MnAu₄Al₂ [I4/mmm, tetragonal]
functional: r²SCAN
volume: 17.4 Å³/atom